Simulation summary

| Compound | Symmetry | Method | Field gradient Vzz (Au) [×10²¹ V/m²] | Field gradient's asymmetry (Au) | Quadrupole coupling size (Au) [MHz] | Highest NQR line (Au) [MHz] |
|---|---|---|---|---|---|---|
| Ca3Au2Sn4 | C2/m | r²SCAN | 22.7 | 0.38 | 301 | 154 |
| orthorhombic LaPdAu | Cmcm, no. 63 | r²SCAN | -13.9 | 0.12 | 184 | 92.0 |